Simulation summary

[optB88-vdW] HfSn3Se8 (P-3m1), atomically thin sheet, 1L: E_vac − E_CBM = 5.93 eV
[PBE] ordered Mg0.25Zn0.75O (Amm2), (010) slab, film thickness 11.9 Å: E_vac − E_CBM = 5.78 eV
[PBE] CaH2O2, F substitutional on O (F_{O}) in a sheet, 12.5% F doping (remark: doubtful): E_vac − E_CBM = 1.77 eV
[LDA] GaAlO3 (R-3), (0001) surface, 8.9 Å film: E_vac − E_CBM = 3.53 eV
[PBEsol] AlB4As5 (R3m), (11-20) slab, film thickness 7.0 Å: E_vac − E_CBM = 4.69 eV
[PBEsol] Ba2OS (R-3m), (11-20) slab, film thickness 6.2 Å: E_vac − E_CBM = 2.00 eV
[PBE] R8 Ge (R-3), (11-20) surface, 12.5 Å film, hydrogen-capped: E_vac − E_CBM = 4.10 eV
[PW91] CoP2 (P2_1/c), (010) slab, film thickness 5.5 Å: E_vac − E_CBM = 4.83 eV
[PBE] Al6SbP2As3 (P31m), (10-10) slab, film thickness 12.0 Å: E_vac − E_CBM = 3.77 eV
[PBEsol] K2PtC2 (P-3m1), (11-20) slab, film thickness 5.1 Å: E_vac − E_CBM = 0.58 eV
[HSE06@PBE] SnSSe (Cm), atomically thin sheet, 1L (remark: doubtful): E_vac − E_CBM = 4.91 eV
[PBEsol] ordered Ga0.75Al0.25P0.5As0.5 (Cm), (010) slab, film thickness 5.9 Å: E_vac − E_CBM = 5.03 eV
[HSE06@PBE] WSeTe (P-3m1), atomically thin sheet, N = 3 layers (remark: doubtful): E_vac − E_CBM = 3.84 eV
[PBEsol] wurtzite MgSe (P63mc), (10-10) surface, 3.7 Å film: E_vac − E_CBM = 3.09 eV
[PBEsol] GeSiN2O (P21), (100) surface, 14.4 Å film: E_vac − E_CBM = 3.80 eV
[HSE06@PBE] SiO2 (Cc), (010) slab, film thickness 13.1 Å: E_vac − E_CBM = 4.02 eV; vs experiment: SiO2 (amorphous): electron affinity = 0.9 eV (298 K)
[HSE06@PBE] SrBiS2F (P4/nmm), sheet, 2 layers: E_vac − E_CBM = 4.34 eV
[r2SCAN] Pb2TeSe, sheet: E_vac − E_CBM = 3.37 eV
[rev-vdW-DF2] Zn2PI (R3m), atomically thin sheet, N = 2 layers (remark: doubtful): E_vac − E_CBM = 3.19 eV
[HSE06@PBE] ZnGeBr6 (R3), atomically thin sheet, 1L: E_vac − E_CBM = 5.27 eV
[LDA] SnPtS4 (Imma), (110) slab, film thickness 10.2 Å: E_vac − E_CBM = 5.47 eV
[LDA] SnZnSe2 (R3m), sheet, 4 layers (remark: doubtful): E_vac − E_CBM = 6.27 eV
[TPSS] Sn3Se2Te (Immm), (100) surface, 8.7 Å film: E_vac − E_CBM = 3.84 eV
[PBE+D4] AgHF2 (R-3m), (10-10) slab, film thickness 8.9 Å: E_vac − E_CBM = 5.50 eV